DFT results

r2SCAN+rVV10 predicts that the etch step (*O)2ZrF2 + HF(g) + H2O(g) → (*O)ZrF3···*OH + H2O(g) (HF adding across the Zr-O back bond, with H2O as the proton's relay; once the site has reacted with 1 HF; Zr in place of the reacting Si atom; the site also has a dative bond to *OH) on α-cristobalite SiO2(101) with 4.9 single silanols per nm² (1.63 nm² cell) (remark: this method missed its lab check on barriers) has an energy of the transition state with respect to the infinitely separated reactants of -1.66 eV.
HSE06-D3(BJ)//r2SCAN+rVV10 predicts that the reaction Hf(NH3)2* + 4 F* → Hf vacancy + HfF4(NH3)2(g) at a top Hf atom (originally bonded to 5 F and 1 O) on amorphous HfO2 with 6.7 F/nm² (1.19 nm² cell) (remark: not checked against measurements; a state may be metastable; one patch of a glass that a learned potential made; the surface is metastable, as it has a lower form) has an energy required for desorption of the etch product of 4.29 eV.
RPBE//rev-vdW-DF2 predicts that the elementary step Al(C2H5)I2* + * → Al(C2H5)I* + I* on Al3Ti(110) with Al termination (remark: this method puts whole depositions too far uphill) has a reaction energy for separately adsorbed reactants and products of -0.12 eV.
r²SCAN predicts that the clean, flat bcc Mo(100) surface (primitive surface cell) (remark: the bare face reconstructs in a wider cell) has a change in the topmost interlayer distance, relative to its unrelaxed value of -13.0 %.
DFT-LDA gives Ba-doped tetragonal (P42/nmc) HfO2 with Ba on 6.25% of cation sites and compensating vacancies on 3.12% of O sites (clamped to the polar phase's (001) plane at 0% biaxial strain, in its own lowest orientation, one quasi-random Hf30Ba2O62 cell) (remark: not checked against measurements; the tetragonal cell is distorted, and is tetragonal only on average) a one third of the trace of the optical dielectric tensor of 5.08.
ωB97M-V//ωB97X-D3(BJ) gives gaseous PbH4 (name: lead tetrahydride) (remark: the ion is at best metastable) a hydrogen 1s content of the orbital containing the added electron in the relaxed negative ion of 54 %, a lead 6p content of the orbital containing the added electron in the relaxed negative ion of 19 %, a lead 6s content of the orbital containing the added electron in the relaxed negative ion of 18 %, a fraction of the relaxed anion's excess-electron orbital outside the occupied free-atom shells of 9 % and a r.m.s. radius of the attached electron's orbital in the geometry-optimised anion of 2.4 Å.
PBE0-D3(BJ)//ωB97X-D3(BJ) predicts that gas-phase GaCl(NH2) fragmenting into Ga(NH2) and atomic chlorine (remark: not checked against measurements) has a bond strength (BDE, 0 K) of 2.52 eV.
r2SCAN with a full core hole predicts that an O atom (neighbours Ga at 1.80 Å (which has 4 O), In at 2.08 Å (6 O), In at 2.31 Å (5 O)) in amorphous InGaZnO4 (cooled at 3 K/ps) (defect-free, quenched sample 1, 1 eV broadening, energy scale calibrated to ZnO's measured peak) (remark: such values missed their lab check; a learned potential made the glass) has an oxygen K-edge XAS onset (0.25 Mb cross-section threshold) of 531.69 eV, an absorption-weighted mean photon energy ⟨E⟩ at the O K edge from 528 to 548 eV of 538.36 eV, a X-ray absorption peak energy Ep (O K edge, 1st of 2 peaks) of 533.1 eV and a photon energy of O K-edge absorption peak 2 of 2 of 537.7 eV.
r²SCAN gives the wurtzite polymorph of AlN (stress-free, single domain) a piezoelectric modulus e33 of 1.46 C m⁻², a piezoelectric modulus e31 of -0.58 C m⁻², a piezoelectric modulus e15 of -0.30 C m⁻² and an effective thin-film piezoelectric coefficient e31,f of -0.98 C m⁻².
HISS predicts that W_{Hf} in HZO in Pc (net spin 2 μB at charge 0 and 3 μB at charge -1) (remark: the host also self-traps holes; such values missed their lab check) has a luminescence band width at 0 K for capture of a hole by the defect with charge -1 of 0.49 eV.
r²SCAN gives crystalline Si3Ge (P-4m2) with 7.5×10²⁰ cm⁻³ of Sn impurities at 6.25% Ge-site occupancy (ordered alloy, periodic array of neutral dopants, at the undoped r2SCAN lattice, no spin-orbit coupling) (remark: not checked against measurements) a relative conduction band velocity at EF assuming one electron per dopant (doped over undoped, with the dopant-array band-folding correction) of 1, a spectral weight retained by the unfolded CB at the energy that one electron per dopant would fill it to of 99 %, a tin admixture in the conduction band at the level reached if each dopant gave one electron of 1.8 % and a contribution of the replaced host atom to the conduction band before doping, at the Fermi level for one electron per dopant of 1.7 %.
r2SCAN+rVV10 gives the reaction O-H* + MoO2Cl2 → O-MoO2Cl* + HCl at a full inhibitor layer of chlorotrimethylsilane (bound by SiMe3Cl + H* → SiC3H9* + HCl; 2.7 per nm²), less one molecule per cell, on a-Al2O3 slab with 7.2 surface OH per nm² (1.11 nm² cell) (remark: one patch of a glass that a learned potential made; the slab has a lower form) a Bader charge on the reacting O atom in the transition state of -1.33 e, a Bader charge on the reacting H atom in the transition state of 0.49 e, a Bader charge on the reacting Mo atom in the transition state of 2.56 e and a Bader charge on the reacting Cl atom in the transition state of -0.53 e.
r²SCAN predicts that a Ga atom (bonded to 5 O; 3.83 Å from the defect) at an O vacancy holding two H (charge +2; as one H on metal and a hydroxyl; the missing O was bonded to 4 In; nearest metals In at 2.1 Å, In at 2.2 Å, In at 2.3 Å, In at 2.6 Å and In at 3.6 Å) in amorphous In-Ga oxide (In:Ga = 2:1) (remark: such values missed their lab check; a learned potential made the glass; the sign means little, as η is near 1) has a ⁷¹Ga quadrupolar coupling constant C_Q of 6.4 MHz and a η (EFG) of 0.94.
r²SCAN predicts that an O atom (bonded to 2 Ga; 3.69 Å from the defect) at interstitial H (charge -1; as a hydroxyl; nearest metals Ga at 2.4 Å, Ga at 2.5 Å, Ga at 2.5 Å, Ga at 2.6 Å and Ga at 2.7 Å) in amorphous Ga2O3 (remark: not checked against measurements; a learned potential made the glass; metals trap two of the electrons, and in HSE06 such forms are almost never as stable as charge +1; includes a lasting rearrangement of the glass; without the cell's charged background, about 0.2 eV higher per unit of positive charge; with the core hole its sign may differ) has an initial-state contribution to the O 1s binding energy shift from the average over O atoms in the defect-free film of -0.98 eV and an O 1s binding energy shift without final-state effects, relative to the same atom in the absence of the defect of 0.10 eV.
harmonic transition-state theory on optB88-vdW//rev-vdW-DF2 predicts that NH3* + F* → NH2* + HF* on Si-terminated NiSi2(111) (remark: the same calculation in rev-vdW-DF2 missed its lab check on barriers; a lower minimum than the products' lies just after the saddle; no saddle was found on the path) has a log10 kb (s⁻¹ per site, unit coverages) at 300 °C of 13.1.
CCSD(T)//ωB97X-D3(BJ) predicts that the gas-phase dissociative electron attachment e⁻ + SbHMe2 → SbMe2 + H⁻ (remark: not checked against measurements) has a thermodynamic threshold (T = 0 K) of 2.08 eV.